{"compound": "NaRhZrO₄", "space_group": "Imma", "system": "F_O, Wyckoff position 8i (0.21, 0.25, 0.0), at the chemical potential limit that most favours the defect", "method": "r2SCAN with HSE06 band edges", "remark": "further charges may be stable", "defect formation energy with EF halfway between the VBM and CBM [eV]": 1.51}
{"compound": "MgCN₂", "space_group": "P6₃/mmc", "system": "Sc_Mg", "method": "r2SCAN with HSE06 band edges", "remark": "further charges may be stable", "E(1+/1-) - E_VBM [eV]": 3.78, "E_CBM - E(1+/1-) [eV]": 1.19}
{"compound": "CaTaO₂N", "space_group": "Pmc2₁", "system": "(100) surface plane, terminated by half a plane of CaO, with O beneath, from the bulk band edges", "method": "DFT-HSE06", "ionization energy [eV]": 5.03}
{"compound": "Nb₂Mn₃Ni", "space_group": "P6₃/mmc", "system": "(0001) surface plane, terminated by half a plane of Ni, with Nb beneath", "method": "DFT-r2SCAN", "surface energy per unit area [J m⁻²]": 2.76}